Formula	Symmetry	Theory	Remark	ω_max(Γ) [cm⁻¹]
Mg₂ZnGeO₄	C2/m, no. 12	PBEsol	without LO-TO splitting	516